HSE06 ΔSCF on r2SCAN+rVV10 geometries gives an F atom (bonded to Ti; one of 3 alike) of intact adsorbed TiF4 on OH-terminated amorphous Al$_2$O$_3$ (7.2 OH nm⁻²) (adsorption density 0.90 nm⁻²) (remark: its lab check passed, but had no case like this; one small patch, and a learned potential made the glass; the surface is metastable, as it has a lower form; partly dissociated, with a bond stretched by over 18%; a bond of the surface opens) a BE(F 1s) relative to E$_{vac}$ of the surface prior to adsorption (single-line experimental calibration) of 689.21 eV.
r2SCAN ΔSCF on r2SCAN+rVV10 geometries gives an F atom (in BF2; bonded to B; one of 2 alike) of reacted BF3 (split into BF2 (on O) and F (on Si)) on OH-terminated amorphous SiO$_2$ (4.1 OH nm⁻²) (adsorption density 0.69 nm⁻²) (remark: its lab check passed, but had no case like this; one small patch, and a learned potential made the glass; the surface is metastable, as it has a lower form; other products may be lower) a BE(F 1s) relative to E$_{vac}$ of the surface prior to adsorption (single-line experimental calibration) of 693.15 eV.
r2SCAN ΔSCF on r2SCAN+rVV10 geometries predicts that an F atom (bonded to 2 Hf of the surface) of reacted F2 (split into 2 × F (on Hf)) on clean ($\bar{1}$11) face of HfO$_2$ in the monoclinic phase (adsorption density 0.76 nm⁻²) (remark: its lab check passed, but had no case like this; other products may be lower) has a BE(F 1s) relative to E$_{vac}$ of the surface prior to adsorption (single-line experimental calibration) of 689.88 eV.